Calculated properties

Q: What does WC give for YGaCu2O2Se2 (P4mm)?
A: The calculated band gap E_g is 0.00 eV.

Q: What does r²SCAN give for AuRh7 (#225) (+1.2% [110] uniaxial strain)?
A: The calculated band gap E_g is 0.00 eV.